Calculated properties

Crystal, Space group, Case, Method, Remark, Result, experiment
AlB5N6, R3, at 4 GPa, DFT (PBEsol), -, change in cell volume -1.164 %, -
Nb-V-W compound NbVW2, "P2/m, monoclinic", under uniaxial strain of +2.4% in the [010] direction, WC, -, DOS within ~0.2 eV of EF 0.796 states/eV per atom; mean carrier speed at the Fermi energy 4.783 10⁵ m/s, -
Ag3NO4, "P-43n, cubic", -, DFT (PBE), -, ρ_calc 6.418 g/cm^3; average nearest-neighbor distance ⟨dNN⟩ 1.774 Å; unit-cell edge length a 5.923 Å; N-site bond length averaged over the 4 nearest neighbours 1.402 Å, -
indium gallium selenide (InGaSe2), "I222, orthorhombic", -, DFT (r2SCAN), -, enthalpy of formation -0.5 eV atom⁻¹, -
WTeO6, "Pmm2, orthorhombic", -, DFT (r2SCAN), doubtful: it includes the strain energy of another functional's geometry, enthalpy of formation -1.6 eV atom⁻¹, -
MoWO6, P4mm, -1.2% biaxial strain in the (110) plane, DFT (PBEsol), "doubtful: the cells may differ in a second way, such as a distortion that only some of them made, so their differences needn't come from the stated change", theoretical band-gap energy 0.3 eV, -
CdZnSeTe, "Pmm2, orthorhombic", "(100) biaxial strain, ε = -2.4%", DFT (r2SCAN), -, V/N 28 A^3/atom, -
ZrHfP2Cl2, -, 2D sheet, hybrid DFT (HSE06), doubtful, conduction band minimum below the vacuum level 4.4 eV, -
LiF, Fm-3m, +1% uniaxial strain along [001], DFT (PBE), -, ρ_calc 2.565 g/cm^3; average nearest-neighbor distance ⟨dNN⟩ 2.024 Å; smallest first-neighbour distance of lithium 2.024 Å; longest Li–X distance (X = first-shell neighbor) 2.050 Å; average transverse strain -0.280 %, "unstrained LiF (Fm-3m): density 2.64 g/cm³ (single crystal, 295.4 K)"
Sc-Zn compound ScZn5, "P6/mmm, hexagonal", -, DFT (PBE), -, V/N 16 A^3/atom, -
Pb3HgS4, P3m1, -, HSE06@PBE, -, theoretical minimum direct band gap 1.748 eV, -
scandium indium nitride (Sc3InN4), "Cmmm, orthorhombic", under uniaxial strain of +1% in the [001] direction, SevenNet-0 (machine-learned potential), -, V/N 12 A^3/atom, -